Simulation summary

Task: estimate the hybrid DFT (HSE06) result for interstitial H next to interstitial H in CaF2 (space group Fm-3m) (in its lowest form at each charge) (remark: the pair may not be bound; an unsure charge correction; not checked against measurements).
Answer: pressure dependence of the (+2/0) level above EV, d(ET − EV)/dP -40 meV/GPa and rate of change with pressure of EC − ET for the (+2/0) level 116 meV/GPa

Task: estimate the DD-r2SCAN result for the point defect V(O) in rhombohedral perovskite lanthanum aluminate (ground-state structure at each charge state q) (remark: rough, as the host's stress is far from linear; not checked against measurements).
Answer: pressure dependence of the (+1/0) level above EV, d(ET − EV)/dP -3 meV/GPa and rate of change with pressure of EC − ET for the (+1/0) level -6 meV/GPa